Task: estimate the r2SCAN meta-GGA result for Sc4TiO4Se4 in C2/m.
Answer: volume 16.5 Å³/atom

Task: estimate the r2SCAN+U result for CaNiMnO(PO4)2 in Pnma.
Answer: volume 11.6 Å³/atom

Task: estimate the r2SCAN+rVV10 result for Mn4SnTe8 in R-3m.
Answer: volume 29.1 Å³/atom

Q: What does r2SCAN+rVV10 give for K3PbPu3Se8 in R-3m?
A: The volume is 31.1 Å³/atom.